Calculated properties

Cu(acac)2 adsorbed on Al-terminated θ-CuAl2(001), acac: acetylacetonate; rev-vdW-DF2 (remark: a bond is so stretched that an adsorbate may be little more than its pieces); Cu–O bond length in the adsorbate: 1.97 Å